- ferroelectric orthorhombic HfO2, La_{Hf}-Y_{Hf} pair, charge -1, spin 1/2, about C1 symmetry, nucleus: Hf with 7 O at 2.04 to 2.25 Å, 4.07 Å from the atom with the most spin: DD-PBE0 on HSE06 geometries (remark: this charge is never the stable one; the electron may be partly the host's own; the isotropic part lacks core polarization) isotropic hyperfine coupling constant of ¹⁷⁷Hf 15.3 MHz, ¹⁷⁷Hf anisotropic hyperfine parameter b (A∥ = a + 2b) 4.78 MHz